First-principles data

## Cs2ZnS2 in Ibam
RS-DDH results
calculated widest gap near the Fermi level: 4.434 eV
calculated gap between filled and empty levels: 4.434 eV

## RbNa2Bi in Pmmn, (100) surface, 10.9 Å film
PBEsol results
ionization energy: 3.2 eV

## tetragonal MnK₃H₅ in I4/mcm, no. 140, neutral Mnᵢ, 36-atom simulation cell
DD-RSH-CAM results
remark: not the ground state
calculated gap between filled and empty levels: 1.949 eV
net spin moment of the cell: 21 μB
largest spin moment on one atom: 3.957 μB

## trigonal Mo₂VTiN₄(112̄0) in P3m1, no. 156, film 5.6 angstroms in thickness
HSE06 results
remark: doubtful: it includes the strain energy of another functional's geometry
surface energy: 2.5 J/m²

## tetragonal Al₄CuIr₃(110) in P4/mmm, no. 123, film 4.2 angstroms in thickness
r2SCAN results
remark: doubtful
density of states within about 0.2 eV of the Fermi level: 0.495 states/eV per atom

## IrCo2Pt in P4/nmm, Ag substituting for Pt, 1 in 8
PBEsol results
density of states within about 0.4 eV of the Fermi level: 1.403 states/eV per atom
spin polarisation near the Fermi level: -13.29 %
net spin moment of the cell: 27.1 μB
largest spin moment on one atom: 1.699 μB

## orthorhombic Hg₂ZnTe₃ in Cmc2₁, no. 36
r2SCAN results
volume: 33 Å³ per atom

## orthorhombic SrSeO₄(100) in Cmcm, no. 63, film 11.2 angstroms in thickness
r2SCAN+D3(BJ)-ATM results
electron affinity: 3.1 eV

## Ta2NbMoB4 in Amm2, neutral He interstitial, 24-atom cell, from the pure elements
r2SCAN results
formation energy: 6.2 eV

## orthorhombic Sn₃Ni₃Ca₂BaGe₆ in Fmm2, no. 42
SevenNet-l3i5 (machine-learned potential) results
bulk modulus: 67 GPa

## tetragonal Be₄B in P4/nmm, no. 129, neutral B_Be (11-fold site), in the boron-rich limit, using a cell of 40 atoms
LAK results
remark: doubtful: it includes the strain energy of another functional's geometry
formation energy: 1.3 eV

## rhombohedral Sc₂AsPO₆ in R3m, no. 160
DD-r2SCANH results
calculated band gap: 6.0 eV

## IrB in Cmcm, (100) surface, 10.1 Å film
HSE06 results
calculated band gap: 0.0 eV

## hexagonal Fr₃As in P6₃/mmc, no. 194, neutral Asᵢ, 24-atom simulation cell
mTASK results
density of states within about 0.4 eV of the Fermi level: 1.194 states/eV per atom

## rhombohedral Ni₃PtCo₄ in R3m, no. 160, Mn_Co (site 2 of 4), with 25% manganese
r2SCAN results
lattice constant a: 2.591 Å
lattice constant c: 48.87 Å
mean distance from the doped site to its 12 nearest neighbours: 2.562 Å
change in volume per atom: 3.280 %

## trigonal CrNbP in P31m, no. 157, As_P (next to 6 Cr and 3 Nb), 1/9 substitution
v2-sregTM results
density of states within about 0.4 eV of the Fermi level: 0.644 states/eV per atom
net spin moment of the cell: 0.014 μB
largest spin moment on one atom: 0.020 μB